Calculated properties

- orthorhombic Ti₃Rh [Cmcm]: r2SCAN+SOC calculated band gap 0.00 eV
- trigonal PdNiAuIn₂ [P3m1], (112̄0) face, t_film = 4.3 Å: HISS calculated band gap 0.00 eV
- orthorhombic VCoAs [Pnma]: MS0 calculated band gap 0.00 eV
- orthorhombic LaPdSn₂ [Cmcm]: HISS calculated band gap 0.00 eV
- In3Ga2P4Sb [R3m], (11-20) surface, 6.2 Å film: N12-SX calculated band gap 1.04 eV
- monoclinic Ga₄AlBN₄BiSb [Cm]: r²SCAN calculated band gap 0.00 eV
- Sc2SnN, (11-20) film, about 10 Å thick (on the ordered crystal's own axes), with Y for the outermost Sc: WC calculated band gap 0.00 eV
- monoclinic TiSn₃S₂Se₆ [Cm]: r2SCAN+rVV10+SOC calculated band gap 0.26 eV
- Zr2Co2Al [Immm], (100) surface, 6.0 Å film: LDA calculated band gap 0.00 eV
- tetragonal MgScZr₂ [P4mm], (110) face, t_film = 11.1 Å: HSE06 calculated band gap 0.00 eV
- orthorhombic Mn₅Co₆Si [Immm]: r²SCAN calculated band gap 0.00 eV
- HfZrCu3 [Cmcm]: HSE06 calculated band gap 0.00 eV